## InPt2La2 (space group P4/mbm, No. 127)
HSE06 results
remark: doubtful: it includes the strain energy of another functional's geometry
enthalpy of formation: -1.20 eV/atom

## NiIr7Ge4 (space group C2/m, No. 12)
r²SCAN results
enthalpy of formation: -0.08 eV/atom

## HfCu2SSe2 (space group C2/m, No. 12)
BEEF-vdW results
remark: doubtful: it includes the strain energy of another functional's geometry
enthalpy of formation: -0.78 eV/atom

## RhMgRbCl6 (space group P312, No. 149)
PBEsol results
enthalpy of formation: -1.43 eV/atom

## AlHgZn2Sr2 (space group P-6m2, No. 187)
HSE06 results
remark: doubtful: it includes the strain energy of another functional's geometry
enthalpy of formation: -0.30 eV/atom

## Ge2Si2C (space group Imm2, No. 44)
r2SCAN+rVV10 results
remark: doubtful: it includes the strain energy of another functional's geometry
enthalpy of formation: 0.38 eV/atom

## Cd2BaCs2S4 (space group C2/m, No. 12)
AM05 results
remark: doubtful: it includes the strain energy of another functional's geometry
enthalpy of formation: -1.13 eV/atom

## Ca2SrBaSb2O (space group Imm2, No. 44)
HSE06 results
enthalpy of formation: -1.71 eV/atom

## Co8N (space group Fm-3m, No. 225)
PBEsol results
enthalpy of formation: 0.00 eV/atom

## K2PtI2Br2 (space group Cmmm)
TPSS results
remark: doubtful: it includes the strain energy of another functional's geometry
enthalpy of formation: -1.07 eV/atom

## Ca4Ag3Bi (space group R-3m)
vdW-DF-cx results
enthalpy of formation: -0.49 eV/atom

## SnGa4Sb2S (space group Fmm2, No. 42)
r²SCAN results
enthalpy of formation: -0.21 eV/atom

## GaAl2In2P3S3 (space group Pmm2, No. 25)
r²SCAN results
enthalpy of formation: -0.72 eV/atom

## BaAuGa2 (space group Cmcm)
PBEsol results
enthalpy of formation: -0.55 eV/atom

## Ga5Sb2AsSe3 (space group Pmm2, No. 25)
PET-OMAD-S (machine-learned potential) results
enthalpy of formation: -0.32 eV/atom

## In2TeSe (space group P-3m1, No. 164), two-dimensional (2D) nanosheet, layer count 1
SevenNet-0+D3(BJ) (machine-learned potential) results
enthalpy of formation: -0.29 eV/atom